Calculated properties

Zr2Co2FeNi in C2/m, on the lattice of Zr2Co2NiPd | GGA-PBEsol (remark: without LO-TO splitting) | highest phonon wavenumber at q = 0 (without LO–TO splitting): 294 cm⁻¹
SbS2 in C2/m, #12, +1% (001) biaxial strain, out-of-plane dimension fixed | rVV10 (remark: without LO-TO splitting) | highest phonon wavenumber at q = 0 (without LO–TO splitting): 440 cm⁻¹
YHBrI in P63mc | DFT-LDA (remark: without LO-TO splitting) | highest phonon wavenumber at q = 0 (without LO–TO splitting): 1077 cm⁻¹
AsCl2Br in P1, at 6 GPa | rVV10 (remark: without LO-TO splitting) | highest phonon wavenumber at q = 0 (without LO–TO splitting): 319 cm⁻¹
W2SrO6 in C2/m, #12, -0.5% (001) biaxial strain | HSE (remark: without LO-TO splitting) | highest phonon wavenumber at q = 0 (without LO–TO splitting): 799 cm⁻¹
In3Zn3Pt2PdZr3 in Imm2, #44, external pressure of 10 GPa | PET-OMAD-S (machine-learned potential) (remark: without LO-TO splitting) | highest phonon wavenumber at q = 0 (without LO–TO splitting): 232 cm⁻¹
Cu6Te3Se in R3, #146 | MACE-MPA-0 (machine-learned potential) (remark: without LO-TO splitting) | highest phonon wavenumber at q = 0 (without LO–TO splitting): 190 cm⁻¹
Ge3Si3C2 in Cm | PET-OMat-S (machine-learned potential) (remark: without LO-TO splitting) | highest phonon wavenumber at q = 0 (without LO–TO splitting): 727 cm⁻¹
RhNb3 in Fm-3m, #225 | HSE (remark: without LO-TO splitting) | highest phonon wavenumber at q = 0 (without LO–TO splitting): 236 cm⁻¹
Al2FeMn in Fm-3m, #225 | PET-OMat-S (machine-learned potential) (remark: without LO-TO splitting) | highest phonon wavenumber at q = 0 (without LO–TO splitting): 339 cm⁻¹
CrSi2-type tantalum digermanide | PET-OMAD-S (machine-learned potential) (remark: without LO-TO splitting) | highest phonon wavenumber at q = 0 (without LO–TO splitting): 246 cm⁻¹
As2Sb2SeSTe4 in P2/m, #10 | rVV10 (remark: without LO-TO splitting) | highest phonon wavenumber at q = 0 (without LO–TO splitting): 192 cm⁻¹